formula & symmetry & system & lab value & theory & remark & result \\
\hline
rutile NiF2 & P42/mnm & neutral F interstitial, 24-atom cell & - & PBE0 & - & computed gap between filled and empty levels 2.228 eV; net spin moment of the cell 1 μB; largest spin moment on one atom 1.991 μB \\
rhombohedral antimony telluride & - & As_Te defect (6-fold site), 1 in 21 & - & DFT-LDA & - & computed gap between filled and empty levels 0.000 eV \\
trigonal MoSeTe & P3m1, trigonal & Nb_Mo defect (site 2 of 4), 25% Nb & - & rSCAN & - & computed gap between filled and empty levels 0.000 eV \\
trigonal tellurium & P3_221, trigonal & under +1.6% of biaxial strain in the (0001) plane & - & rev-vdW-DF2 & - & computed gap between filled and empty levels 0.148 eV \\
Al4NPAs2 & Cm & Sb substituting for P, 1 in 4 & - & DFT-LDA & - & computed gap between filled and empty levels 0.000 eV \\
CdO & Fm-3m & - & - & PBE+D3 & - & computed gap between filled and empty levels 0.000 eV \\
trigonal SnSi2CGe2 & P3m1, trigonal & Ga_Si defect (next to 4 Ge), 25% Ga & - & AM05 & - & computed gap between filled and empty levels 0.000 eV \\
trigonal In6P3AsSb2 & P3m1, trigonal & neutral V_Sb defect (site 2 of 2), 36-atom cell & - & hybrid DFT (HSE06) & doubtful: the moment doesn't fit the electron count, so bands are partly filled on this k-mesh & computed gap between filled and empty levels 0.000 eV; net spin moment of the cell 0.500 μB; largest spin moment on one atom 0.060 μB \\
hexagonal WCrS4 & P-6m2, hexagonal & - & - & r2SCAN+rVV10 & - & computed gap between filled and empty levels 0.133 eV \\
InGaSb2 & Cm & Te substituting for Sb (site 3 of 6), 16.7% Te & - & LAK & - & computed gap between filled and empty levels 0.000 eV \\
RuAl2 & I4/mmm & neutral Al-on-Ru antisite, 27-atom cell & - & DFT (r2SCAN) & - & computed gap between filled and empty levels 0.000 eV \\
trigonal Ga2Al4PAs5 & P3m1, trigonal & Be_Al defect (site 1 of 4), 25% Be & - & DFT (PBEsol) & - & computed gap between filled and empty levels 0.000 eV \\
rhombohedral Ga2Al2As3Sb & R3m, rhombohedral & neutral Al_Ga defect (next to 4 As), 32-atom cell & - & PW91 & - & computed gap between filled and empty levels 0.000 eV \\
trigonal ordered Hf0.5Ti0.5S2 & P-3m1, trigonal & Sb_Hf defect, 25% Sb & - & hybrid DFT (HSE06) & doubtful: the step to a band edge, which was taken from another method's bands, may not hold here & computed gap between filled and empty levels 0.000 eV \\
trigonal Ga3Al3As5Sb & P3m1, trigonal & Si_Ga defect (site 2 of 3), 16.7% Si & - & DFT (PBEsol) & - & computed gap between filled and empty levels 0.000 eV \\
rhombohedral germanium monosulfide (GeS) & R3m, rhombohedral & - & - & HSE06@PBE & - & computed gap between filled and empty levels 0.022 eV \\
rhombohedral ordered InTe0.5Se0.5 & R3m, rhombohedral & I_Se defect, 1 in 7 & - & DFT-LDA & - & computed gap between filled and empty levels 0.000 eV \\
orthorhombic tantalum pentoxide (Ta2O5) & Cmmm, orthorhombic & N_O defect (site 1 of 3), 1 in 20 & - & DFT (r2SCAN) & - & computed gap between filled and empty levels 1.233 eV \\
SnGeTe2 & Cm & In substituting for Sn, 1 in 9 & - & AM05 & - & computed gap between filled and empty levels 0.000 eV \\
monoclinic ordered Ta0.25Nb0.75P & C2, monoclinic & neutral V_P defect (site 3 of 3), 32-atom cell & - & DFT-LDA & - & computed gap between filled and empty levels 0.000 eV \\
monoclinic selenium (Se) & C2, monoclinic & Bi_Se defect (site 1 of 2), under +2% of biaxial strain in the (11-20) plane, 16.7% Bi & - & DFT (PBE) & - & computed gap between filled and empty levels 0.000 eV \\
trigonal ZrSnS2Se2 & P3m1, trigonal & In_Sn defect, 1 in 4 & - & r2SCAN+D3(BJ) & - & computed gap between filled and empty levels 0.000 eV \\
Pb3S2Se & Immm & neutral Pb-on-Se antisite, 30-atom cell & - & r2SCAN+rVV10 & - & computed gap between filled and empty levels 0.000 eV \\
Cd3Hg3SSe5 & P3m1 & - & - & DFT-LDA & - & computed gap between filled and empty levels 0.000 eV \\
monoclinic ordered In0.4Ga0.6As & Cm, monoclinic & Ge_In defect (site 1 of 2), 25% Ge & - & DFT (PBEsol) & - & computed gap between filled and empty levels 0.000 eV \\
orthorhombic ordered Hf0.75Ti0.25O2 & Fmm2, orthorhombic & Ta_Hf defect (4-fold site), 1 in 6 & - & PBE0 & - & computed gap between filled and empty levels 0.000 eV; net spin moment of the cell 1 μB; largest spin moment on one atom 0.447 μB \\
rhombohedral Ga2CS & R3m, rhombohedral & neutral V_Ga defect (3-fold site), 28-atom cell & - & HSE06@PBE & - & computed gap between filled and empty levels 1.300 eV; net spin moment of the cell 3 μB; largest spin moment on one atom 0.249 μB \\
hexagonal ordered Si0.5Ge0.5 & P-6m2, hexagonal & In_Si defect, 1 in 18 & Si0.5Ge0.5 (alloy, amorphous): optical gap = 1.43 eV (film, hydrogenated a-Si,Ge:H, about 50 at.% Ge, magnetron sputtered, Tauc plot) & DFT (PBE) & - & computed gap between filled and empty levels 0.000 eV; computed widest gap near the Fermi level 0.210 eV \\
Ti3O & P-31c & N substituting for O (site 1 of 2), 1 in 12 & - & r2SCAN+rVV10 & - & computed gap between filled and empty levels 0.000 eV \\
SnSb2Se2Te2 & R3m & Pb substituting for Sb (3-fold site), 25% Pb & - & DFT (r2SCAN) & - & computed gap between filled and empty levels 0.000 eV \\
trigonal Mg3STe2 & P3m1, trigonal & Bi_Te defect (site 1 of 2), 1 in 8 & - & PBE0 & - & computed gap between filled and empty levels 0.000 eV \\
trigonal ordered WS1.5Te0.5 & P3m1, trigonal & neutral V_W defect (next to 3 S and 3 Te), 24-atom cell & - & PBE+D3(BJ) & - & computed gap between filled and empty levels 0.000 eV \\